First-principles data

At the r²SCAN level, interstitial B in NbAl3 (space group I4/mmm) (most stable site, B next to 4 Al and 2 Nb) shows a B Bader charge of -2.99 e and a Bader atomic volume of boron of 17.7 Å³.